Computed values

PBE0-D3(BJ) gives the gas-phase reaction Zr(OH)4 → Zr(OH)3 + OH (remark: not checked against measurements) a bond dissociation enthalpy at 298 K of 504.3 kJ/mol and a reaction entropy at a temperature of 298 K and a pressure of 1 bar of 125 J/(mol K).
PBEsol ΔSCF on r2SCAN geometries predicts that a defect pair of a substitutional Ge dopant and a substitutional In dopant in Si (charge -1, atom: Ge with 3 Si at 2.37 Å and 1 In at 2.55 Å, part of the defect) (remark: such values missed their lab check; one k-point can split like atoms by about 0.3 eV) has a Ge 2p core-level shift with respect to Ge_Si in the 0 charge state of -0.68 eV.
harmonic transition-state theory on optB88-vdW//rev-vdW-DF2 predicts that the dissociation of adsorbed HCl into adsorbed Cl and H on Al/Co-terminated CoAl(110) (remark: the same calculation in rev-vdW-DF2 missed its lab check on barriers; the saddle is mainly another motion than the bond's breaking) has a log10 k_fwd (s⁻¹) at 200 °C of 11.5, a log10 k_fwd (s⁻¹) at 300 °C of 11.6, a log10 k_fwd (s⁻¹) at 400 °C of 11.7, a 300 °C reverse rate constant per site at unit coverages, log10(k/s⁻¹) of -3.9 and a log10 of the reaction probability per incident gas molecule at 300 °C of -0.3.
HSE06 predicts that polar orthorhombic (space group No. 29) HfO2 co-substituted with Al (6.25% of cation sites) and Ti (3.12% of cation sites) plus compensating O-site vacancies (1.56% of O sites) (zero stress, single Hf29Al2TiO63 SQS, single domain, axis 1 ∥ long axis, axis 3 ∥ P (fluorite reference)) (remark: not checked against measurements) has an e33 piezoelectric coefficient of -1.58 C/m², an e31 piezoelectric coefficient of -2.49 C/m², an e32 piezoelectric coefficient of -1.78 C/m², an e15 piezoelectric coefficient of -0.42 C/m² and an e24 piezoelectric coefficient of 0.83 C/m².
HSE06 + Boltzmann transport with a constant mean free path gives Heusler Ni2HfAl (space group Fm-3m) (crystal structure from r2SCAN) (remark: not checked against measurements) a [ρ(B) − ρ(0)]/ρ(0) (orbital, B ⊥ J, mean of three axes, Bλ = 100 T nm) of 1.3 %, a [ρ(B) − ρ(0)]/ρ(0) (orbital, B ⊥ J, mean of three axes, Bλ = 1000 T nm) of 39 %, an ordinary (orbital) longitudinal magnetoresistance averaged over three axes at a field–mean-free-path product of 100 T nm of 0.71 % and an ordinary (orbital) longitudinal magnetoresistance averaged over three axes at a field–mean-free-path product of 1000 T nm of 11 %.
ωB97M-V/SMD//B3LYP-D4 gives the second transition state in the aqueous cleavage of the Si-Si bond of SiF3-Si(SiH3)3 (a cluster model of silicon) by water (3 further explicit waters, in pure water, associative path; at this point: Si-Si breaks) a Si–Si(leaving group) Wiberg bond index of 0.22, a central Si atomic charge (IAO) of 2.02 e and an intrinsic atomic orbital (IAO) charge of the departing silicon of -0.53 e.
r2SCAN on HSE06 geometries gives a vacant O site in sinoite (Si2N2O) (charge -1, spin 1/2, about C1 symmetry, nucleus: Si with 1 O at 1.64 Å and 3 N at 1.72 to 1.74 Å, 3.18 Å from the atom with the most spin) (remark: the isotropic part lacks core polarization) an isotropic hyperfine interaction with the ²⁹Si nucleus of -64.9 MHz and a ²⁹Si anisotropic hyperfine parameter b (with A∥ = a + 2b) of -2.26 MHz.
HISS predicts that a Si dangling bond (backed by three Si, a model of the Pb1 centre) with added H near the interface of SiO2/Si(001) (z = 0.7 Å into Si, with z = 0 at interface 2) (remark: one site in one model; shallow levels aren't counted; a lower structure may be missing) has a q for all EF within the Si band gap of 0.00 e.
GGA-PBEsol gives C hopping between interstitial positions in monoclinic ZrO2 (path: the lowest for long-range travel along one line, charge +4) (remark: not checked against measurements) an Em of 0.63 eV.
DD-r2SCAN predicts that a Se atom occupying an O lattice site in Ga1 In1 O4 Zn1 (space group P2/m) (ordered cations, at the O site with nearest neighbours 2 Ga + 2 Zn (d_avg = 2.03 Å), spin moment 0 μB in the +2 charge state and 1 μB in the +1 charge state) (remark: one charge is never the lowest (negative U); from an extrapolated curve; such values missed their lab check) has a reorganization energy in charge state +1, from the optimized geometry of charge state +2 of 2.83 eV.
ωB97X-D3(BJ) predicts that gaseous Zn(tBu)2⁺ (doublet, cation of: bis(tert-butyl)zinc) has a ZPE of 6.544 eV.
HSE06 gives nitrogen incorporated in place of oxygen in an amorphous In-Zn-O network (In-to-Zn ratio of 1 to 5) (EF − E_CBM = 0, vs. ½N2 and ½O2) (remark: a learned potential made the glass; not checked against measurements, and a related check on crystals missed) a site-to-site variation (standard deviation) of ΔHf for the defect with charge +1 of 0.40 eV and a site-to-site variation (standard deviation) of ΔHf for the defect with charge -1 of 0.22 eV.
r2SCAN-D4/SMD//B3LYP-D4 gives the aqueous cleavage of the Sn-O bond of Sn(OH)3-OSn(OH)3 (a cluster model of SnO2) by Cl⁻ (3 further explicit waters, etchant at 1 mol/L, a path on which the metal first binds the new group) (remark: this method missed its lab check; the metal has fewer neighbors than in many solids, so may react far more easily than its film; the metal may hold too few waters; ωB97M-V's barriers on metals are below measured ones; forms with a further bridge, which can be much lower, were left out) a largest free energy barrier at 25 °C measured from the reactants or any preceding minimum of 46.3 kJ/mol and a decadic logarithm of the Eyring–Polanyi rate per bond in s⁻¹ at 25 °C with etchant at 1 mol dm⁻³ of 4.7.
RPBE//rev-vdW-DF2 predicts that the fragmentation of surface-bound Al(CH3CH(CH2)CH3)(CH3) into Al(CH3) and CH3CH(CH2)CH3 adsorbates on the aluminum-terminated (110) facet of Al3Ti (remark: no saddle, as the path falls straight to the products) has an activation energy along the proposed path, from the adsorbed reactant of 0.12 eV.
ωB97M-V//ωB97X-D3(BJ) predicts that gaseous GaH2(py) (name: dihydrido(pyridine)gallium) (remark: not checked against measurements) has an adiabatic ionisation energy of 5.07 eV.
r²SCAN predicts that antipolar orthorhombic (Pbca) HfO2 with Cd on 9.38% of the cation sites and compensating vacancies on 4.69% of the O sites (stress-free, one quasi-random Hf29Cd3O61 cell) (remark: not checked against measurements) has a smallest pseudocubic lattice constant of 5.039 Å, a middle pseudocubic lattice parameter of 5.111 Å and a longest pseudocubic lattice constant of 5.193 Å.
CCSD(T)//ωB97X-D3(BJ) predicts that the gas-phase dissociative ionization e⁻ + CHClI → CClI + H⁺ + 2 e⁻ (remark: not checked against measurements) has a minimum energy thermochemically required for the reaction at 0 K of 17.31 eV.
ωB97X-D3(BJ) predicts that gaseous PtBr4 (name: platinum tetrabromide) (remark: a ground state's spin is unsure) has a ZPE of 0.093 eV and a maximum harmonic vibrational wavenumber of 295 cm-1.
ωB97M-V//PBE0-D3(BJ) gives the gas-phase reaction Y(NHMe)3 → Y(NHMe)2 + NHMe (remark: not checked against measurements) a bond dissociation enthalpy at 298 K of 373.1 kJ/mol, a reaction Gibbs free energy at 298 K and 1 bar of 323 kJ/mol, a reaction Gibbs free energy at 500 K and 1 bar of 287 kJ/mol and a reaction Gibbs free energy at 700 K and 1 bar of 252 kJ/mol.
ωB97M-V//ωB97X-D3(BJ) predicts that the gas-phase dissociative ionization e⁻ + AlMeCl2 → AlCl2 + CH3⁺ + 2 e⁻ (remark: not checked against measurements) has a minimum energy thermochemically required for the reaction at 0 K of 13.40 eV.
DD-RSH-CAM gives As on O's site in α-Al2O3 (space group R-3c) (remark: an unsure finite-size correction; the host's gap may be too wide; this method missed its lab check) a trap level Et − Ev (5+/3+) of 3.83 eV and a trap depth Ec − Et (5+/3+) of 6.15 eV.
scalar-relativistic CCSD(T) predicts that an isolated pair of neutral Ar and Se atoms (lowest electronic state found, relative to the separate atoms) (remark: not checked against measurements) has an interaction energy at a separation of 0.4 Å of 2215.2 eV, an interaction energy at a separation of 0.45 Å of 1632.3 eV, an interaction energy at a separation of 0.5 Å of 1187.3 eV, an interaction energy at a separation of 0.6 Å of 657.1 eV, an interaction energy at a separation of 0.7 Å of 399.4 eV and an interaction energy at a separation of 0.8 Å of 259.6 eV.
one-shot HSE06 on r2SCAN+rVV10 orbitals and geometries gives a free-standing (010) slab of polar orthorhombic (Pca21) Hf0.5Zr0.5O2 with 6 cation layers ([001] polar axis, Hf and Zr on alternating atomic planes, H2O adsorbed on both surfaces at 4 per 27 Å² each) (remark: not checked against measurements; some molecules are loosely bound and turn easily; sensitive to the arrangement of H; the k-mesh can miss a band edge) an electron affinity (EA) based on the bulk conduction band edge, averaged over the top and bottom surfaces of 2.73 eV.
transition-state theory with Eckart tunneling on PBE0-D3(BJ)//ωB97X-D3(BJ) predicts that the gas-phase abstraction pathway from MoO2I2 + SiCl3 to MoO2I + SiCl3I (remark: not checked against measurements; part of the path wasn't followed, so the barrier may be higher; overstated, as the saddle lies below the reactants) has a log10 of the high-pressure-limit rate constant (cm³ molecule⁻¹ s⁻¹) at 100 °C of -13.2, a log10 of the high-pressure-limit rate constant (cm³ molecule⁻¹ s⁻¹) at 200 °C of -13.7, a log10 of the high-pressure-limit rate constant (cm³ molecule⁻¹ s⁻¹) at 300 °C of -13.9 and a log10 of the high-pressure-limit rate constant (cm³ molecule⁻¹ s⁻¹) at 400 °C of -14.1.